Calculations on substitutional manganese on the vanadium site (Mn_{V}) in tetragonal VTa2O6 (P4_2/mnm) (1-in-4 replacement) with HSE06 (remark: not the ground state; doubtful: it includes the strain energy of another functional's geometry) yield a substitution energy of 1.23 eV.

With HSE06, we obtain for rhombohedral CaSrNI (R-3m) a theoretical band gap of 3.11 eV.

With r2SCAN, we obtain for a (11-20) slab of trigonal Ni2PdCo3 (P3m1) (film thickness 6.3 Å) a mean distance to the nearest neighbour of 2.380 Å, a distance between the film's outermost nuclei of 5.615 Å and a shortest distance between two atoms of 2.295 Å.

Calculations on TiMo5Al2 (P-4m2) with MACE-MPA-0 (machine-learned potential) yield an energy of formation of -0.30 eV/atom.

Calculations on neutral antisite aluminum on the gallium sublattice (AlGa) (next to 2 As and 2 P) in monoclinic Al2Ga4P3As3 (Pm) (24 atoms per supercell) with PBE0@PBE yield a theoretical widest gap near the Fermi level of 2.560 eV and a theoretical gap between filled and empty levels of 2.560 eV.

Calculations on triclinic Bi2Cs2O5 (P1) with r2SCAN yield a bulk modulus of 27 GPa.

With r2SCAN, we obtain for a (010) slab of monoclinic Ni5Ir (Cm) (film thickness 7.6 Å) a net moment of 0.81 μB/atom.

Calculations on rhombohedral Ga2Ru2V3 (R-3m) with PET-OMAD-S (machine-learned potential) (remark: without LO-TO splitting) yield a top optical phonon of 298 cm-1.

Calculations on a (110) slab of tetragonal In5YLa4 (P4/mmm) (film thickness 5.4 Å) with optB88-vdW (remark: doubtful: it includes the strain energy of another functional's geometry) yield a surface energy of 0.89 J/m2.

Calculations on rhombohedral Ni3IrSc2 (R-3m) with PET-OMat-S (machine-learned potential) yield a shear modulus (Hill average) of 64.95 GPa, a Young's modulus (Hill average) of 171.1 GPa, an elastic constant C11 of 240.3 GPa, an elastic constant C12 of 111.9 GPa, an elastic constant C13 of 108.5 GPa and an elastic constant C33 of 266.1 GPa.

Calculations on a (110) slab of orthorhombic Al2Fe3B2 (Cmmm) (film thickness 14.2 Å) with r2SCAN yield a net moment of 0.53 μB/atom.

Calculations on a (100) slab of tetragonal Ga2AuPt2 (P4/mbm) (film thickness 7.4 Å) with PBEsol yield a work function of 5.09 eV.

Calculations on the (001) surface of Na2HgF4 (C2/m) (5.1 Å film) with r2SCAN yield an electron affinity of 3.71 eV.

With PBEsol, we obtain for orthorhombic Co3Al2NiPt4 (Amm2) a bulk modulus of 222 GPa.

Calculations on a (0001) slab of rhombohedral Ga4Ir2Sc (R-3m) (film thickness 13.8 Å) with r2SCAN+D3(BJ)+SOC yield a surface energy of 1.78 J/m2.

Calculations on a neutral hydrogen interstitial (H_{i}) in rhombohedral CaB2SnO6 (R-3) (40-atom cell, μi = μi(pure element)) with r2SCAN yield a defect formation energy of 2.15 eV.

With HSE06, we obtain for substitutional sulfur on the fluorine site (SF) (site 1 of 3) in monoclinic TiCaF5 (C2/c) (1-in-20 replacement) (remark: doubtful) a theoretical widest gap near the Fermi level of 1.342 eV and a theoretical gap between filled and empty levels of 1.173 eV.

Calculations on a (110)-oriented film of AgAuCaSr (roughly 8 angstroms thick) with PBEsol yield a lattice constant a of 5.235 Å, a lattice constant b of 7.403 Å, a mean distance to the nearest neighbour of 3.091 Å and a height between the outermost atoms of 5.517 Å.

With r2SCAN, we obtain for Lu4Te3SO3 (C2) (remark: doubtful: the k-mesh, or the interpolation on it, may be too coarse) a median energy of the optical transitions of 1.967 eV.

With HSE06, we obtain for tetragonal Ra2GeO4 (I4/mmm) a volume of 15.8 Å³/atom.

Calculations on triclinic Ga3InPSb3 (P1) with PET-OMAD-S (machine-learned potential) yield a bulk modulus of 51 GPa.

Calculations on I substituting for Se in HfTaS2Se2 (P-3m1) (1 in 8) with rev-vdW-DF2 yield a density of states within about 0.4 eV of the Fermi level of 0.335 states/eV per atom.

With r2SCAN+rVV10, we obtain for a (0001) slab of rhombohedral Zn2Co3Nb2 (R-3m) (film thickness 12.6 Å) a density of states within about 0.2 eV of the Fermi level of 0.511 states/eV per atom, a spin polarisation near the Fermi level of -4.46 % and a largest spin moment on one atom of 1.450 μB.

With vdW-DF3-opt1, we obtain for Hf3Co2Zn3 (P-62m) a density of states within about 0.2 eV of the Fermi level of 0.670 states/eV per atom.

With HSE06, we obtain for the (11-20) surface of NbW2AlN4 (P3m1) (6.0 Å film) an electron affinity of 3.40 eV.

Calculations on the (10-10) surface of V2W (P-3m1) (14.7 Å film) with r2SCAN yield a work function of 3.91 eV.

With HSE06, we obtain for a sheet of VMn3Te8 (R-3m) (1 layer) a net moment of 0.89 μB/atom.

Calculations on monoclinic Zr2Sc2N3 (C2/m) with PBEsol yield a lowest optical phonon at the zone centre (negative if imaginary) of 171.4 cm⁻¹.

With r2SCAN, we obtain for Li substituting for Si in hexagonal diamond Si (P63/mmc) (1 in 48) (remark: doubtful: the moment doesn't fit the electron count, so bands are partly filled on this k-mesh) a net spin moment of the cell of 1.5 μB and a largest spin moment on one atom of 0.147 μB.

Calculations on a (101) slab of tetragonal Zn3Zr2Hf (P4/mmm) (film thickness 12.4 Å) with r2SCAN yield a work function of 3.90 eV.

Calculations on substitutional mercury on the zinc site (HgZn) in cubic InZnAuSc (F-43m) (1-in-8 replacement) with optPBE-vdW (remark: doubtful: it includes the strain energy of another functional's geometry) yield a substitution energy of 0.27 eV.

Calculations on tetragonal Mn3Si4 (I4/mmm) with HSE06 yield a density of states within about 0.4 eV of the Fermi level of 0.190 states/eV per atom, a spin polarisation near the Fermi level of -70.87 % and a largest spin moment on one atom of 1.283 μB.